Simulation summary

formula  case  theory  remark  C_Q(⁶⁷Zn) [MHz]
amorphous indium zinc oxide with an atomic In:Zn ratio of 1:2  Zn atom (bonded to 4 O; 3.18 Å from the defect) at interstitial H (charge -1; as H on metal; nearest metals Zn at 1.6 Å, In at 1.8 Å, Zn at 2.4 Å, Zn at 2.9 Å and Zn at 3.1 Å)  LAK on r2SCAN geometries  such values missed their lab check; a learned potential made the glass; usually not the lowest form at this charge  24.1